Calculated properties

Compound  Symmetry  System  Functional  Remark  Result
NaSmTe2  R-3m  -  DFT (PBEsol)  -  density of states within about 0.2 eV of the Fermi level 2.549 states/eV per atom; mean Fermi velocity 0.609 10⁵ m/s; spin polarisation near the Fermi level 93.34 %; largest spin moment on one atom 5.428 μB
HfCoAl₂  Cmcm, #63  (001) slab, 6.6 Å film  HSE06 hybrid DFT  -  density of states within about 0.2 eV of the Fermi level 0.480 states/eV per atom
AuAg8  I4/mmm  (110) surface, 18.2 Å film  DFT-LDA  -  density of states within about 0.2 eV of the Fermi level 0.264 states/eV per atom
CaCoSb₂  -  thin (101)-oriented layer, about 8 Å thick (on the ordered crystal's own axes), with Sn for the outermost Sb  TASK  -  density of states within about 0.2 eV of the Fermi level 0.454 states/eV per atom
La2Sc4Ge3O2  I4/mmm  (101) surface, 4.2 Å film  r2SCAN+rVV10  -  density of states within about 0.2 eV of the Fermi level 0.811 states/eV per atom
SrAuBi2  P4/nmm  (100) surface, 9.5 Å film  r2SCAN+SOC  -  density of states within about 0.2 eV of the Fermi level 0.524 states/eV per atom
Zr₄N  Cmce, #64  -  r2SCAN+rVV10  -  density of states within about 0.2 eV of the Fermi level 0.651 states/eV per atom
HfPd₂Au₆  C2/m, #12  (100) slab, 11.7 Å film  HSE06 hybrid DFT  -  density of states within about 0.2 eV of the Fermi level 0.366 states/eV per atom
TiV₂  -  thin (101̄0)-oriented layer, about 13 Å thick, with Zn for the outermost V  DFT (PBEsol)  -  density of states within about 0.2 eV of the Fermi level 1.527 states/eV per atom
Ba₂NiP  R3m, #160  (112̄0) slab, 6.1 Å film  mBEEF  -  density of states within about 0.2 eV of the Fermi level 0.604 states/eV per atom
BaIr₂In₅  Immm, #71  -  r2SCAN+SOC  -  density of states within about 0.2 eV of the Fermi level 0.484 states/eV per atom
YNi₂Cu₄  -  thin (101)-oriented layer, about 8 Å thick (on the ordered crystal's own axes), with Pd for the outermost Cu  MS-PBEl  doubtful  density of states within about 0.2 eV of the Fermi level 0.814 states/eV per atom